| Crystal | Space group | System | Functional | Remark | Isotropic ¹⁷⁷Hf hyperfine coupling a [MHz] | Axial ¹⁷⁷Hf hyperfine coupling b (A∥ = a + 2b) [MHz] |
|---|---|---|---|---|---|---|
| monoclinic HfO₂ | P2₁/c, no. 14 | point defect S(O), charge -1, spin 1/2, on the O site with 3 Hf at a mean 2.08 Å, about C1 symmetry, nucleus: Hf with 7 O at 2.05 to 2.24 Å, 3.31 Å from the atom with the most spin | r²SCAN on HSE06 geometries | hardly checked against measurements for such a metal; the orbital term is left out, and may be large; the isotropic part lacks core polarization | 4.67 | -0.56 |
| HfSiO4 | I41/amd | B on Si's site, charge +1, spin 1, about C2v symmetry, nucleus: Hf with 8 O at 2.07 to 2.46 Å, 2.46 Å from the atom with the most spin | PBEsol on HSE06 geometries | a lower, rearranged state exists; another electronic state than HSE06's; the isotropic part lacks core polarization | -12.7 | -1.07 |